First-principles data

amorphous Zn74In26 oxide; r2SCAN+rVV10 (remark: a learned potential made the glass; this method failed its lab check; its conductivities tend to be low); kAF (T = 600 K): 0.868 W/m·K
amorphous Sn50Ge30W20 oxide; r2SCAN+rVV10 (remark: a learned potential made the glass; this method failed its lab check; its conductivities tend to be low); kAF (T = 100 K): 0.325 W/m·K; kAF (T = 150 K): 0.414 W/m·K; kAF (T = 200 K): 0.473 W/m·K; kAF (T = 250 K): 0.515 W/m·K; kAF (T = 400 K): 0.587 W/m·K; kAF (T = 500 K): 0.611 W/m·K
Al0.75Ti0.25O1.625 glass; r2SCAN+rVV10 (remark: a learned potential made the glass; this method failed its lab check; its conductivities tend to be low); kAF (T = 100 K): 0.552 W/m·K; kAF (T = 150 K): 0.876 W/m·K; kAF (T = 200 K): 1.13 W/m·K; kAF (T = 250 K): 1.31 W/m·K; kAF (T = 400 K): 1.62 W/m·K; kAF (T = 500 K): 1.72 W/m·K
Sn0.62Ge0.16In0.11Zn0.11O1.835 glass; r2SCAN+rVV10 (remark: a learned potential made the glass; this method failed its lab check; its conductivities tend to be low); kAF (T = 100 K): 0.418 W/m·K; kAF (T = 150 K): 0.554 W/m·K; kAF (T = 200 K): 0.648 W/m·K; kAF (T = 250 K): 0.714 W/m·K; kAF (T = 400 K): 0.817 W/m·K; kAF (T = 500 K): 0.848 W/m·K
Ge20S9Se71 glass; r2SCAN+rVV10 (remark: a learned potential made the glass; this method failed its lab check; its conductivities tend to be low); kAF (T = 100 K): 0.121 W/m·K; kAF (T = 150 K): 0.127 W/m·K; kAF (T = 200 K): 0.130 W/m·K; kAF (T = 250 K): 0.131 W/m·K; kAF (T = 400 K): 0.133 W/m·K; kAF (T = 500 K): 0.134 W/m·K
amorphous Hf54Al23Sr23 oxide; r2SCAN+rVV10 (remark: a learned potential made the glass; this method failed its lab check; its conductivities tend to be low); kAF (T = 100 K): 0.354 W/m·K; kAF (T = 150 K): 0.481 W/m·K; kAF (T = 200 K): 0.578 W/m·K; kAF (T = 250 K): 0.649 W/m·K; kAF (T = 400 K): 0.765 W/m·K; kAF (T = 500 K): 0.802 W/m·K
Ti0.78Hf0.22O2 glass; r2SCAN+rVV10 (remark: a learned potential made the glass; this method failed its lab check; its conductivities tend to be low); kAF (T = 600 K): 1.29 W/m·K
Ta0.6Al0.24Ge0.16O2.18 glass; r2SCAN+rVV10 (remark: a learned potential made the glass; this method failed its lab check; its conductivities tend to be low); kAF (T = 100 K): 0.358 W/m·K; kAF (T = 150 K): 0.487 W/m·K; kAF (T = 200 K): 0.580 W/m·K; kAF (T = 250 K): 0.649 W/m·K; kAF (T = 400 K): 0.771 W/m·K; kAF (T = 500 K): 0.812 W/m·K
amorphous Si66H34 at 2.067 g/cm³; r2SCAN+rVV10 (remark: a learned potential made the glass; this method failed its lab check; its conductivities tend to be low); kAF (T = 100 K): 0.326 W/m·K; kAF (T = 150 K): 0.414 W/m·K; kAF (T = 200 K): 0.469 W/m·K; kAF (T = 250 K): 0.504 W/m·K; kAF (T = 400 K): 0.555 W/m·K; kAF (T = 500 K): 0.569 W/m·K
Ge24Se76 glass; r2SCAN+rVV10 (remark: a learned potential made the glass; this method failed its lab check; its conductivities tend to be low); kAF (T = 600 K): 0.140 W/m·K
amorphous Sb35As20Sn15Se30; r2SCAN+rVV10 (remark: a learned potential made the glass; this method failed its lab check; its conductivities tend to be low); kAF (T = 600 K): 0.177 W/m·K
O0.5714Al0.2857Mg0.1429 glass; r2SCAN+rVV10 (remark: a learned potential made the glass; this method failed its lab check; its conductivities tend to be low); kAF (T = 600 K): 1.81 W/m·K
Si0.79Ti0.16Mg0.05O1.95 glass; r2SCAN+rVV10 (remark: a learned potential made the glass; this method failed its lab check; its conductivities tend to be low); kAF (T = 600 K): 1.04 W/m·K
La0.51Ta0.49O1.99 glass; r2SCAN+rVV10 (remark: a learned potential made the glass; this method failed its lab check; its conductivities tend to be low); kAF (T = 100 K): 0.379 W/m·K; kAF (T = 150 K): 0.495 W/m·K; kAF (T = 200 K): 0.577 W/m·K; kAF (T = 250 K): 0.636 W/m·K; kAF (T = 400 K): 0.731 W/m·K; kAF (T = 500 K): 0.760 W/m·K
Si0.91Ca0.09OxNy glass (N/(N+O) = 0.12); r2SCAN+rVV10 (remark: a learned potential made the glass; the cells have voids; this method failed its lab check; its conductivities tend to be low); kAF (T = 100 K): 0.436 W/m·K; kAF (T = 150 K): 0.620 W/m·K; kAF (T = 200 K): 0.749 W/m·K; kAF (T = 250 K): 0.843 W/m·K; kAF (T = 400 K): 1.01 W/m·K; kAF (T = 500 K): 1.07 W/m·K
Si0.59P0.27Al0.14O2.065 glass; r2SCAN+rVV10 (remark: a learned potential made the glass; this method failed its lab check; its conductivities tend to be low); kAF (T = 600 K): 1.03 W/m·K
amorphous Si87Mg13 oxynitride with 66% N; r2SCAN+rVV10 (remark: a learned potential made the glass; this method failed its lab check; its conductivities tend to be low); kAF (T = 100 K): 0.482 W/m·K; kAF (T = 150 K): 0.761 W/m·K; kAF (T = 200 K): 0.972 W/m·K; kAF (T = 250 K): 1.13 W/m·K; kAF (T = 400 K): 1.40 W/m·K; kAF (T = 500 K): 1.50 W/m·K
Zr0.7La0.3OxNy glass (N/(N+O) = 0.2); r2SCAN+rVV10 (remark: a learned potential made the glass; this method failed its lab check; its conductivities tend to be low); kAF (T = 600 K): 0.982 W/m·K
As39Se61 glass; r2SCAN+rVV10 (remark: a learned potential made the glass; this method failed its lab check; its conductivities tend to be low); kAF (T = 600 K): 0.149 W/m·K
Zr0.44Ge0.37Hf0.19O2 glass; r2SCAN+rVV10 (remark: a learned potential made the glass; this method failed its lab check; its conductivities tend to be low); kAF (T = 100 K): 0.412 W/m·K; kAF (T = 150 K): 0.567 W/m·K; kAF (T = 200 K): 0.677 W/m·K; kAF (T = 250 K): 0.756 W/m·K; kAF (T = 400 K): 0.886 W/m·K; kAF (T = 500 K): 0.928 W/m·K
Si0.43N0.29H0.28 glass (ρ = 2.331 g/cm³); r2SCAN+rVV10 (remark: a learned potential made the glass; this method failed its lab check; its conductivities tend to be low); kAF (T = 100 K): 0.360 W/m·K; kAF (T = 150 K): 0.518 W/m·K; kAF (T = 200 K): 0.629 W/m·K; kAF (T = 250 K): 0.709 W/m·K; kAF (T = 400 K): 0.848 W/m·K; kAF (T = 500 K): 0.895 W/m·K
amorphous Sn54Zn23Zr14W9 oxide; r2SCAN+rVV10 (remark: a learned potential made the glass; this method failed its lab check; its conductivities tend to be low); kAF (T = 600 K): 0.878 W/m·K
Zn0.65Al0.14Si0.13Sn0.08O1.28 glass; r2SCAN+rVV10 (remark: a learned potential made the glass; this method failed its lab check; its conductivities tend to be low); kAF (T = 600 K): 0.827 W/m·K
amorphous Al70Sr30 oxide; r2SCAN+rVV10 (remark: a learned potential made the glass; this method failed its lab check; its conductivities tend to be low); kAF (T = 100 K): 0.425 W/m·K; kAF (T = 150 K): 0.610 W/m·K; kAF (T = 200 K): 0.743 W/m·K; kAF (T = 250 K): 0.838 W/m·K; kAF (T = 400 K): 0.997 W/m·K; kAF (T = 500 K): 1.05 W/m·K
Ge11S8Se81 glass; r2SCAN+rVV10 (remark: a learned potential made the glass; this method failed its lab check; its conductivities tend to be low); kAF (T = 600 K): 0.127 W/m·K
Hf0.84Mg0.16OxNy glass (N/(N+O) = 0.21); r2SCAN+rVV10 (remark: a learned potential made the glass; this method failed its lab check; its conductivities tend to be low); kAF (T = 100 K): 0.397 W/m·K; kAF (T = 150 K): 0.545 W/m·K; kAF (T = 200 K): 0.660 W/m·K; kAF (T = 250 K): 0.744 W/m·K; kAF (T = 400 K): 0.881 W/m·K; kAF (T = 500 K): 0.924 W/m·K
amorphous Sb13Te49S38; r2SCAN+rVV10 (remark: a learned potential made the glass; this method failed its lab check; its conductivities tend to be low); kAF (T = 100 K): 0.136 W/m·K; kAF (T = 150 K): 0.142 W/m·K; kAF (T = 200 K): 0.145 W/m·K; kAF (T = 250 K): 0.146 W/m·K; kAF (T = 400 K): 0.148 W/m·K; kAF (T = 500 K): 0.148 W/m·K
Si0.53C0.47 glass (ρ = 2.259 g/cm³); r2SCAN+rVV10 (remark: a learned potential made the glass; this method failed its lab check; its conductivities tend to be low); kAF (T = 100 K): 0.419 W/m·K; kAF (T = 150 K): 0.638 W/m·K; kAF (T = 200 K): 0.784 W/m·K; kAF (T = 250 K): 0.881 W/m·K; kAF (T = 400 K): 1.02 W/m·K; kAF (T = 500 K): 1.06 W/m·K
Hf0.94Mg0.06O1.94 glass; r2SCAN+rVV10 (remark: a learned potential made the glass; this method failed its lab check; its conductivities tend to be low); kAF (T = 100 K): 0.411 W/m·K; kAF (T = 150 K): 0.569 W/m·K; kAF (T = 200 K): 0.689 W/m·K; kAF (T = 250 K): 0.778 W/m·K; kAF (T = 400 K): 0.920 W/m·K; kAF (T = 500 K): 0.964 W/m·K
As39Se48Te13 glass; r2SCAN+rVV10 (remark: a learned potential made the glass; this method failed its lab check; its conductivities tend to be low); kAF (T = 100 K): 0.129 W/m·K; kAF (T = 150 K): 0.136 W/m·K; kAF (T = 200 K): 0.139 W/m·K; kAF (T = 250 K): 0.141 W/m·K; kAF (T = 400 K): 0.143 W/m·K; kAF (T = 500 K): 0.143 W/m·K
Ta0.7La0.3O2.2 glass; r2SCAN+rVV10 (remark: a learned potential made the glass; this method failed its lab check; its conductivities tend to be low); kAF (T = 600 K): 0.804 W/m·K
Ge29Se16Si24Te31 glass; r2SCAN+rVV10 (remark: a learned potential made the glass; this method failed its lab check; its conductivities tend to be low); kAF (T = 100 K): 0.147 W/m·K; kAF (T = 150 K): 0.156 W/m·K; kAF (T = 200 K): 0.160 W/m·K; kAF (T = 250 K): 0.162 W/m·K; kAF (T = 400 K): 0.165 W/m·K; kAF (T = 500 K): 0.165 W/m·K